Simulation summary

| Compound | Symmetry | System | Functional | Remark | Result |
|---|---|---|---|---|---|
| regular O atom near the a-HfO₂/a-InGaZnO₄ interface | - | 4.0 Å into the amorphous InGaZnO4 from interface 1, total charge +1, reaction: O-H → H on another O, sought towards the channel's middle | HISS + transition-state theory with a kT/h prefactor | one path at one site in one model; an end point may not be fully relaxed; may include a change elsewhere in the stack; not checked against measurements | base-10 logarithm of the reverse rate constant (s⁻¹) including zero-point energy at 125 °C 9.7; base-10 logarithm of the reverse rate constant (s⁻¹) including zero-point energy at 400 °C 11.2 |
| gas-phase dissociative ionization e⁻ + Ga(OiPr) → Ga + OiPr⁺ (rearranged) + 2 e⁻ | - | - | PBE0-D3(BJ)//ωB97X-D3(BJ) | not checked against measurements | 0 K thermochemical threshold energy 9.64 eV |
| clean p(2×2)-reconstructed Si(100) surface with asymmetric dimers compared with amorphous Al₂O₃ bearing 7.2 OH groups per nm² | - | initial uptake of SnCl4 with no inhibitor, precursor pressure of 10 Pa | transition-state theory on optB88-vdW//r2SCAN+rVV10 (no better than guessing on published processes) | r2SCAN+rVV10 missed its lab check on sticking probabilities; first steps on ideal surfaces, not a film's selectivity; one patch of a glass that a learned potential made; the slab has a lower form; this approach missed its lab check on selectivity; uptake on bare Si may be too high | log10 of the uptake-rate selectivity for bare Si over Al₂O₃ at 250 °C 0.1; log10 of the uptake-rate selectivity for bare Si over Al₂O₃ at 400 °C 0.5; log10 of the uptake-rate selectivity for bare Si over Al₂O₃ at 550 °C 1.2 |
| interstitial H in amorphous In-Ga-Zn oxide (In:Ga:Zn = 3:1:1) | - | charge -1, with H bonded to Zn at 1.67 Å, In at 1.94 Å, and 2.76 Å from the nearest O | r2SCAN | a learned potential made the glass; this method's wavenumbers just missed their lab check | harmonic ν_max of H 1473 cm^-1; net Bader charge of H -0.44 e |
| clean Si0.25Ge0.75(001)-2×1 | - | reaction PH3(g) → PH2* + H* (dissociative adsorption) at the two atoms of one dimer (bare Si and bare Si), 2.51 nm² cell | transition-state theory on rev-vdW-DF2//r2SCAN+rVV10 | r2SCAN+rVV10 missed its lab check on barriers; one random arrangement of the alloy | log₁₀ of the rate of crossing the barrier from the gas, per free site, in s⁻¹, at p = 1 Torr and T = 400 °C 4.5; log₁₀ of the rate of crossing the barrier from the gas, per free site, in s⁻¹, at p = 1 Torr and T = 500 °C 4.3; log10 k (s⁻¹) for barrier crossing from the adsorbed state, 300 °C 6.5; log10 k (s⁻¹) for barrier crossing from the adsorbed state, 400 °C 7.4; log10 k (s⁻¹) for barrier crossing from the adsorbed state, 500 °C 8.0 |
| the gas-phase dissociation PCl2 → PCl + Cl | - | - | ωB97M-V//ωB97X-D3(BJ) | not checked against measurements | ΔE_diss(0 K) 3.40 eV |
| aqueous MoO₂(OH)-OMoO₂OH + H₂SO₄ reaction (Mo–O cleavage, MoO₃ cluster model) | - | via initial addition of the incoming ligand to the metal, 1 M etchant as a preformed complex, 3 added explicit waters | ωB97M-V/C-PCM//B3LYP-D4 | this method missed its lab check; the change with temperature is unreliable; rough, as its top isn't a saddle; the metal has fewer neighbors than in many solids, so may react far more easily than its film; the metal may hold too few waters; ωB97M-V's barriers on metals are below measured ones; forms with a further bridge, which can be much lower, were left out | per-bond log10 TST rate (rate in s⁻¹) for 1 M preassociated etchant at T = 80 °C 1.8; per-bond log10 TST rate (rate in s⁻¹) for 1 M preassociated etchant at T = 160 °C 1.5 |
| Ge | #227 | sheared along [11-2] on (111), cell otherwise free to relax | r2SCAN | - | true (Cauchy) shear stress when sheared by 1.4% 0.64 GPa; true (Cauchy) shear stress when sheared by 3.5% 1.57 GPa; true (Cauchy) shear stress when sheared by 7% 2.93 GPa; true (Cauchy) shear stress when sheared by 10.5% 4.10 GPa; true (Cauchy) shear stress when sheared by 14% 4.97 GPa; true (Cauchy) shear stress when sheared by 17.5% 5.56 GPa |
| free-standing (111) slab of polar orthorhombic (Pca21) ZrO₂ with 5 cation layers | - | polarization along c, 1 F⁻ adsorbed on the positive surface and 1 O replaced by F on the negative surface per 46 Å² cell | one-shot HSE06 on r2SCAN+rVV10 orbitals and geometries | not checked against measurements; the k-mesh can miss a band edge | EA (bulk band edge, positive polar face) 2.68 eV; electron affinity from the bulk CBM at the negative polar surface 2.33 eV |
| bare Co(0001) | - | MoCl5 adsorbed on a full inhibitor layer of (dimethylamino)trimethylsilane (bound by SiMe3(NMe2) → SiC5H14N* + ½ H2; 2.0 per nm²), 1.47 nm² cell, gas at 10 Pa | transition-state theory on rev-vdW-DF2//r2SCAN+rVV10 | not checked against measurements; the inhibitors move aside, over an unknown barrier; with estimated vibrations | log₁₀ of the equilibrium fractional surface coverage of the undissociated molecule at 400 °C, reactions excluded 0.0 |
| amorphous SiO2 with 4.1 OH per nm² | - | reaction [C4H10O3P]* + Ru(dmbd)(CO)3 → [C4H10O3P]Ru(dmbd)(CO)2* + CO (Ru(dmbd)(CO)3 = tricarbonyl(2,3-dimethylbutadiene)ruthenium) at a full inhibitor layer of butylphosphonic acid (bound by BuPO3H2 + OH* → PC4H10O3* + H2O; 3.4 per nm²), less one molecule per cell,, 1.45 nm² cell, gas at 10 Pa | transition-state theory on rev-vdW-DF2//r2SCAN+rVV10 | not checked against measurements; one patch of a glass that a learned potential made; the reference layer relaxed to a lower form; the slab has a lower form; with estimated vibrations | −kB d ln k_des/d(1/T) of the gaseous product at 250 °C 0.17 eV; log10 of the rate coefficient for desorption of the gaseous product in s⁻¹ at 250 °C 11.5 |
| Ru interstitial in a-Ru₄₆W₂₈N₂₆ | - | geometry-optimized from the largest cavities, site average | PBEsol on r2SCAN geometries | not checked against measurements; a learned potential made the glass; the glass settled further at some sites | dissolution energy relative to bulk Ru 0.67 eV |
| gaseous FeO2 | - | name: iron dioxide | r2SCAN-D4//ωB97X-D3(BJ) | the double hybrid and the other functionals disagree; a ground state's spin is unsure | IE_v 10.65 eV |
| gas-phase reaction [AlFCl2]2 → 2 AlFCl2 | - | - | ωB97M-V//PBE0-D3(BJ) | - | dissociation enthalpy ΔH at 298 K 189.1 kJ/mol; Gibbs free energy change of the reaction at 298 K and 1 bar 131 kJ/mol; Gibbs free energy change of the reaction at 500 K and 1 bar 90 kJ/mol; Gibbs free energy change of the reaction at 700 K and 1 bar 50 kJ/mol |
| gas-phase ion-pair formation e⁻ + GeH2Me → GeHMe⁺ + H⁻ + e⁻ | - | - | B2GP-PLYP-D3(BJ)//ωB97X-D3(BJ) | not checked against measurements | 0 K thermochemical threshold energy 10.14 eV |
| RhAl(110) slab with one Mo atom substituted at the Al site 2.2 Å below its Al/Rh-terminated surface | - | - | RPBE on rescaled rev-vdW-DF2 geometries | the same calculation in rev-vdW-DF2 missed its lab check on pure metals | reaction energy ΔE for host + Mo(s) → Mo-substituted host + Al(s) 2.80 eV; energy of segregation from the corresponding site 4.3 Å deep to this site (negative if favorable) -0.57 eV |
| amorphous InGaZnO4 of low density (5.24 g/cm³) | - | Zn atom (neighbours O at 1.91, 1.93 and 2.08 Å; H at 1.61 Å; nearest metal Zn at 2.83 Å; 1.61 Å from the defect) at interstitial H (charge -1; as H on metal; nearest metals Zn at 1.6 Å, Zn at 1.7 Å, Ga at 3.0 Å, In at 3.1 Å and Zn at 3.1 Å) | LAK ΔSCF on r2SCAN geometries | not checked against measurements; a learned potential made the glass; usually not the lowest form at this charge; includes a lasting rearrangement of the glass; without the cell's charged background, about 0.2 eV higher per unit of positive charge | zinc 2p core-level binding energy minus its mean value in the film without defects -0.40 eV |
| the aqueous cleavage of the Si-O bond of Si(OH)3-OAl(OH)3⁻ (a cluster model of a silicate of Al) by HF | - | 3 further explicit waters, etchant at 1 mol/L, associative path | ωB97M-V/C-PCM//B3LYP-D4 | this method missed its lab check; the change with temperature is unreliable; the metal has fewer neighbors than in many solids, so may react far more easily than its film; the metal may hold too few waters; forms with a further bridge, which can be much lower, were left out | lg(k/s⁻¹) per bond from Eyring theory at 80 °C and c(etchant) = 1 mol/L 2.2 |
| the reaction C2H2* → 2 CH* on Si-terminated CoSi2(111) | - | - | rev-vdW-DF2 | the saddle has no imaginary mode on a rigid slab | C···C distance in the TS, breaking bond 2.70 Å; net adsorbate charge at the transition state from Bader analysis -2.49 e; zero-point energy contribution to the forward activation barrier -0.12 eV |
| Ru self-diffusion along the coincidence interface of Ru(0001) with N-terminated WC-type TaN(0001) | - | 16:13 surface unit cells, twist angle 13.9°, in-plane strain in TaN of 2.2% and 2.2% | PBEsol | the same calculation in r2SCAN missed its lab check; an idealized interface | activation energy for Ru vacancy migration along [2-1-10] 2.05 eV; activation energy for Ru vacancy migration along [01-10] 2.05 eV; migration energy of the Ru self-interstitial atom (SIA) in the [2-1-10] direction 1.31 eV; migration energy of the Ru self-interstitial atom (SIA) in the [01-10] direction 1.31 eV |
| CH adsorbed on Al/Sc-terminated Al3Sc(111) precovered with 14.6 N per nm² | - | 1.16 nm² cell | rev-vdW-DF2 | the surface itself rearranges; the layer rearranges into a lower form than its reference; the layer has a lower arrangement that the search missed; may include a further rebuilding of the surface | net adsorbate charge (Bader partitioning of the electron density) -1.96 e; ΔΦ (after minus before adsorption) 0.08 eV; highest-frequency harmonic mode of the adsorbate 3067 cm^-1 |
| polar orthorhombic (Pca21) Hf₀.₅Zr₀.₅O₂ with La on 6.25% of the cation sites and compensating vacancies on 1.56% of the O sites | - | (111)-oriented film at +2% epitaxial strain, biaxial, one Hf₁₅Zr₁₅La₂O₆₃ special quasirandom structure, uniform switching through the Pbcm phase, oxygen ions passing through the cation planes | LDA | the same calculation in r2SCAN+rVV10 missed its lab check; real films switch at far lower fields | intrinsic coercive field for forward switching, from the steepest slope of the energy path 19.3 MV/cm; homogeneous-switching coercive field from the path's steepest slope, backward 17.4 MV/cm |
| aqueous [Ga(C5H5N)(H2O)5]³⁺ | - | octahedral, singlet, ligand bound by 1 ring N; ligand, in any protonation state: pyridine | B3LYP-D4/C-PCM with no outer waters | - | bond length r(O-H) at the H bearing the most positive charge 0.974 Å; zero-point energy (ZPE) 573.6 kJ/mol; CN_Ga 6 |
| β-Si3N4(0001) with 6.0 OH and 6.0 NH per nm² | - | reaction O-H* + Hf(OiPr)4 → O-Hf(OiPr)3* + iPrOH (Hf(OiPr)4 = tetraisopropoxohafnium), 1.50 nm² cell | optB88-vdW//r2SCAN+rVV10 | not checked against measurements; the slab has a lower form | ΔEr for forming the adsorbed products from the non-interacting reactants -1.88 eV; net reaction energy with reactants and products at infinite separation -0.95 eV; reaction energy for desorption of the gaseous product 0.93 eV |
| orthorhombic Pca2₁ Hf₀.₅Zr₀.₅O₂ | - | (111) film, in-plane biaxial strain +2%, a single quasi-random Hf₁₆Zr₁₆O₆₄ configuration | r2SCAN+rVV10 | not checked against measurements | mean static relative permittivity at constant strain 25.3; low-frequency dielectric constant along the growth direction at constant strain 23.8; average high-frequency dielectric constant ε∞ 4.89; static dielectric constant along the long a axis at fixed strain 21.2; static dielectric tensor component ε22 at constant strain 27.6; static dielectric tensor component ε33 at fixed strain, with 3 along the polar axis c 27.1 |
| the reaction Rh(acac)(cod)* → Rh(CH3C(O)CHC(CH2)O)(cod)* + H* on Rh(111) | - | acac: acetylacetonate, cod: 1,5-cyclooctadiene | harmonic transition-state theory on optB88-vdW//rev-vdW-DF2 | the same calculation in rev-vdW-DF2 missed its lab check on barriers | base-10 logarithm of the forward reaction rate constant in s⁻¹ at 200 °C 8.4; base-10 logarithm of the forward reaction rate constant in s⁻¹ at 300 °C 9.2; base-10 logarithm of the forward reaction rate constant in s⁻¹ at 400 °C 9.8; log₁₀(k_−1/s⁻¹), reverse step, per site with θ = 1 for each reacting adsorbate, T = 300 °C 6.5; log10 of the fraction of gas-phase collisions with the surface that lead to reaction at 300 °C 0.0 |
| gaseous LaMeCl2 | - | - | PBE0-D3(BJ) | - | La-C bond length (central atom to ligand) 2.421 Å; La-Cl bond length (central atom to ligand) 2.588 Å; intrinsic atomic orbital (IAO) charge of the central La atom 1.22 e; Bader charge of the central La atom 2.03 e |
| CaRh6As4 | P-6m2 | r2SCAN structure | r2SCAN | - | (ρ₀λ)_a, constant mean free path 18.9 ×10⁻¹⁶ Ω m²; c-axis ρ₀λ figure of merit in the constant-mean-free-path approximation 19.0 ×10⁻¹⁶ Ω m²; resistivity-mean free path product ρλ in the constant-λ approximation (from the orientationally averaged conductivity) 18.9 ×10⁻¹⁶ Ω m² |
| gaseous AlH(NHMe) | - | name: hydrido(methylamido)aluminium | ωB97X-D3(BJ) | - | distance between the central Al atom and a coordinating H atom 1.602 Å; distance between Al and N 1.775 Å; angle between the Al–H and Al–N bonds 115 ° |
| Si | - | hydrogen at an interstitial site complexed with germanium on a lattice site, overall spin moment 1 μB when the defect charge is 0, 0 μB when it is -1, metastable arrangement when it is 0 | HSE06 | one charge is never the lowest (negative U); such energies were too low in their lab check | vertical luminescence energy for conduction-band electron capture, initial defect charge 0 0.57 eV; E_opt (vertical), electron photoionization to the conduction band from charge -1 0.84 eV; vertical optical emission energy, defect to valence band, charge -1 before capture 0.30 eV; E_abs for hole photoemission to the valence band from q = 0 (vertical) 0.57 eV |
| monoclinic P21/c HfO₂ co-doped with Ba (3.12%) and Nb (6.25%) on the cation sublattice | - | zero external stress, random alloy modelled by one Hf₂₉Nb₂BaO₆₄ SQS | r2SCAN+rVV10 | not checked against measurements | shortest pseudocubic lattice parameter 5.107 Å; intermediate edge length of the pseudocubic cell 5.201 Å; longest pseudocubic lattice parameter 5.260 Å |
| gaseous Ta(SH)4 | - | name: tetrakis(sulfanyl)tantalum | ωB97M-V//ωB97X-D3(BJ) | a ground state's spin is unsure; spin-contaminated | weight of Ta-centered 5d orbitals in the relaxed anion's excess-electron orbital 74 %; weight of H-centered 1s orbitals in the relaxed anion's excess-electron orbital 9 %; weight of S-centered 3p orbitals in the relaxed anion's excess-electron orbital 6 %; weight of Ta-centered 6s orbitals in the relaxed anion's excess-electron orbital 5 %; weight of the relaxed anion's excess-electron orbital outside the span of the occupied free-atom shells 5 %; r_rms of the extra electron's orbital in the relaxed anion 1.8 Å |